First-principles data

Task: estimate the TASK on r2SCAN geometries result for InAs (F-43m) with C replacing 3.7% of the As atoms (6.6×10²⁰ cm⁻³) (periodic array of neutral dopants, at the undoped r2SCAN+rVV10 lattice, no spin-orbit coupling) (remark: not checked against measurements).
Answer: free-hole count per dopant 1

Q: What does LDA on r2SCAN+rVV10 geometries give for a freestanding (100)-oriented film of rocksalt ZnO (Fm-3m, 5 cation layers thick) (bare) (remark: not checked against measurements)?
A: The specific surface energy (mean of both faces) is 0.97 J m-2, the energy difference ΔE relative to the bulk P63mc wurtzite polymorph is 435.7 meV per cation, the energy of the crystal that it was cut from relative to the bulk wurtzite (P63mc) phase is 216.6 meV per cation and the size of the vacuum-level shift from one face to the other is 0.01 eV.

Task: estimate the LAK on r2SCAN geometries result for H-doped β-Ga2O3 (C2/m, 2.78% of O sites substituted, 1.6×10²¹ cm⁻³) (periodic array of neutral dopants, site beside 3 Ga (1 of them tetrahedral), at the undoped r2SCAN lattice, site symmetry m, no spin-orbit coupling) (remark: not checked against measurements; another form is close in energy, and other methods may prefer it; the Fermi level is uncertain).
Answer: penetration of the Fermi level into the conduction band 1.040 eV

Task: estimate the DFT (PBEsol) result for tetragonal (P42/nmc) Hf0.5Zr0.5O2 (clamped to the polar phase's (111) plane at 0% biaxial strain, in its own lowest orientation, one quasi-random Hf16Zr16O64 cell) (remark: the same calculation in r2SCAN+rVV10 missed its lab check).
Answer: energy relative to the polar o-phase (Pca2_1) film 51.3 meV per formula unit

Q: What does transition-state theory with Eckart tunneling on r2SCAN-D4//ωB97X-D3(BJ) give for the gas-phase formation of SiH3SiHI2 and SiH4 from SiH2I2 and Si2H6 by silylation (remark: not checked against measurements)?
A: The log10 of the high-pressure-limit rate constant (cm³ molecule⁻¹ s⁻¹) at 100 °C is -46.9, the log10 of the high-pressure-limit rate constant (cm³ molecule⁻¹ s⁻¹) at 200 °C is -40.1, the log10 of the high-pressure-limit rate constant (cm³ molecule⁻¹ s⁻¹) at 300 °C is -35.7 and the log10 of the high-pressure-limit rate constant (cm³ molecule⁻¹ s⁻¹) at 400 °C is -32.5.

Q: What does RPBE on rescaled r2SCAN geometries give for a freestanding 1.04-nm-thick (100)-oriented thin film of AlRu in #221 (7 atomic layers, both faces Al-terminated, with 5.6 H atoms/nm² adsorbed in an ordered layer on the top face, 300 K, current along [010]) (remark: not checked against measurements)?
A: The Sharvin conductance per unit width is 10.4 G₀/nm, the area-normalized ballistic conductance is 0.762 ×10¹⁵ S/m², the ballistic conductance per area normalized to the bulk value is 0.614, the conductivity relative to bulk at the same constant relaxation time is 0.507 and the fraction of the adsorbate-free film's ballistic conductance along the same lattice direction is 1.02.

Task: estimate the optB88-vdW//rev-vdW-DF2 result for the reaction CH3Cl* → CH3* + Cl* on Ir(111) (remark: the same calculation in rev-vdW-DF2 missed its lab check; a stray imaginary mode, so a lower structure may lie near; the program warned about an electronic state).
Answer: forward activation barrier from the adsorbed reactant 1.13 eV and saddle-point energy with respect to the gaseous reactant 0.54 eV

Q: What does RPBE//rev-vdW-DF2 give for MoCl4 in #162 (remark: not checked against measurements; has imaginary modes; open d shells are described poorly without a U)?
A: The heat of formation at 298 K from solid molybdenum and Cl2 gas at 1 bar, with harmonic phonons is -0.698 eV/atom.

Task: estimate the r2SCAN meta-GGA result for a Zn atom (neighbours O at 2.02, 2.03, 2.03 and 2.07 Å; nearest metal Zn at 2.88 Å; 1.96 Å from the defect) at an O vacancy (charge +1; the missing O was bonded to 1 Ga and 2 Zn; nearest metals Ga at 1.8 Å, Zn at 2.0 Å, Zn at 2.3 Å, Zn at 3.1 Å and Zn at 3.1 Å) in amorphous In-Ga-Zn-O (In:Ga:Zn = 1:1:4) (remark: not checked against measurements; a learned potential made the glass; the isotropic part lacks core polarization; this form is never the stable one in HSE06).
Answer: isotropic part of the ⁶⁷Zn hyperfine interaction 19.7 MHz, principal ⁶⁷Zn hyperfine coupling constant of smallest magnitude 14.8 MHz, zinc-67 principal hyperfine parameter A of intermediate magnitude 18.7 MHz and principal ⁶⁷Zn HFCC (largest in magnitude) 25.6 MHz

Task: estimate the HSE06 ΔSCF result for an O atom (bonded to 3 Si at 1.82 to 1.86 Å; 4.2 Å from the defect's centre; 1.0 Å into the amorphous SiO2 from the interface at the Si face (0001) of 4H-SiC) at an O vacancy (charge +2; 3.0 Å into the amorphous SiO2 from the interface at the Si face (0001) of 4H-SiC) in a stack of nitrided 4H-SiC/SiO2 stack with (0001) and (000-1) interfaces (remark: atoms' shifts narrowly missed their lab check; one small model of the interface; not converged with the cell's size).
Answer: ΔBE(O 1s) vs. the interior mean of defect-free amorphous SiO2 2.02 eV

Task: estimate the r2SCAN+rVV10 result for O-for-Se substitution in a suspended 2H Janus WSSe monolayer (remark: not checked against measurements).
Answer: zero-charge defect formation energy, reservoirs O2 gas and elemental solid Se -2.05 eV

Q: What does r2SCAN meta-GGA give for zinc blende GaN with Mg on 25% of the cation sites and Zr on 25% of the cation sites (stress-free, one quasi-random Ga24Mg12Zr12N48 cell) (remark: not checked against measurements)?
A: The lattice parameter a is 4.676 Å.